DFT results

[DFT (PBEsol)] HfWN2 (P-6), +0.75% biaxial strain in the (0001) plane: DOS within ~0.4 eV of EF = 0.160 states/eV per atom, elastic strain energy = 2.483 meV/atom, average in-plane normal stress (+ tensile, − compressive) = 4.757 GPa
[DFT (PBE)] TiRuO4 (P21/c), +3% biaxial strain in the (010) plane: DOS within ~0.4 eV of EF = 0.656 states/eV per atom, DOS spin polarization near EF = -16.20 %, maximum local spin moment = 0.273 Bohr magnetons, elastic strain energy = 20.36 meV/atom, average in-plane normal stress (+ tensile, − compressive) = 10.72 GPa
[DFT-LDA] Sr3Co2O5Br2 (I4/mmm, No. 139): DOS within ~0.4 eV of EF = 0.579 states/eV per atom, DOS spin polarization near EF = -66.58 %, maximum local spin moment = 1.195 Bohr magnetons
[r2SCAN meta-GGA] Si2CGe (Pm, No. 6), -1.5% biaxial strain in the (001) plane: DOS within ~0.4 eV of EF = 0.115 states/eV per atom
[DFT (PBE)] CrNbN2 (P-6m2, No. 187), spins alternating (10-10) planes: DOS within ~0.4 eV of EF = 0.530 states/eV per atom, maximum local spin moment = 1.166 Bohr magnetons
[DFT (PBEsol)] W3VSi8 (C2/m): DOS within ~0.4 eV of EF = 0.244 states/eV per atom
[DFT (PBEsol)] IrMn (P4/mmm, No. 123), +2.4% biaxial strain in the (001) plane, other dimensions held: DOS within ~0.4 eV of EF = 1.054 states/eV per atom, maximum local spin moment = 2.417 Bohr magnetons, elastic strain energy = 23.23 meV/atom, average in-plane normal stress (+ tensile, − compressive) = 11.77 GPa
[DFT (PBEsol)] CoZnO2 (P3m1), spins alternating (10-10) planes (remark: doubtful): DOS within ~0.4 eV of EF = 0.354 states/eV per atom
[r2SCAN meta-GGA] Hf3Ta2S6Se4 (P3m1, No. 156), +1.2% biaxial strain in the (0001) plane: DOS within ~0.4 eV of EF = 0.284 states/eV per atom
[DFT (PBEsol)] Zr3Mn8Si (P3m1), spins ferromagnetic: DOS within ~0.4 eV of EF = 1.214 states/eV per atom, DOS spin polarization near EF = 1.55 %, maximum local spin moment = 0.668 Bohr magnetons
[DFT-LDA] TiTaSi4 (P21/m, No. 11), -0.5% biaxial strain in the (001) plane: DOS within ~0.4 eV of EF = 0.400 states/eV per atom, elastic strain energy = 0.707 meV/atom, average in-plane normal stress (+ tensile, − compressive) = -1.467 GPa
[AM05] Cu2NiO3 (P42/mmc, No. 131), +1.2% uniaxial strain along [110]: DOS within ~0.4 eV of EF = 0.629 states/eV per atom
[WC] Na2Mn3NbO8 (R-3m, No. 166) (remark: not the ground state): DOS within ~0.4 eV of EF = 0.485 states/eV per atom, DOS spin polarization near EF = 73.43 %, maximum local spin moment = 3.628 Bohr magnetons
[DFT-LDA] InB5N4P2 (P3m1, No. 156): DOS within ~0.4 eV of EF = 0.256 states/eV per atom
[PBE+D3(BJ)] tungsten trisulfide (P6/mmm, No. 191): DOS within ~0.4 eV of EF = 0.533 states/eV per atom, energy difference ΔE with respect to the P4/nmm phase = 15.60 meV/atom
[DFT (PBEsol)] Ta3Si (P42/n), +1.6% uniaxial strain along [001]: DOS within ~0.4 eV of EF = 0.579 states/eV per atom, elastic strain energy = 3.013 meV/atom, uniaxial tensile stress (negative in compression) = 3.732 GPa
[PBE+D3(BJ)] Hf2ZrNbTe8 (P-3m1, No. 164): DOS within ~0.4 eV of EF = 0.420 states/eV per atom
[r2SCAN meta-GGA] CoPd3Cu2Sn6 (P-3m1, No. 164): DOS within ~0.4 eV of EF = 0.475 states/eV per atom
[DFT (PBEsol)] AuInTe2 (P-6m2, No. 187), at 0.5 GPa: DOS within ~0.4 eV of EF = 0.481 states/eV per atom
[DFT (PBE)] MgHf2Ti (Pmm2, No. 25): DOS within ~0.4 eV of EF = 1.144 states/eV per atom
[rSCAN] Ti3Nb3Al2C4 (P-3m1, No. 164): DOS within ~0.4 eV of EF = 0.300 states/eV per atom
[DFT (PBE)] NbSiC2 (P3m1, No. 156), -1.6% biaxial strain in the (0001) plane: DOS within ~0.4 eV of EF = 0.386 states/eV per atom, elastic strain energy = 7.600 meV/atom, average in-plane normal stress (+ tensile, − compressive) = -6.162 GPa
[PW91] Hf6CoNi3Si6 (Cm, No. 8), -1.5% biaxial strain in the (001) plane: DOS within ~0.4 eV of EF = 0.541 states/eV per atom
[DFT (PBE)] GeSi5C5Sn (P3m1, No. 156), +0.5% biaxial strain in the (0001) plane: DOS within ~0.4 eV of EF = 0.117 states/eV per atom, elastic strain energy = 0.599 meV/atom, average in-plane normal stress (+ tensile, − compressive) = 1.346 GPa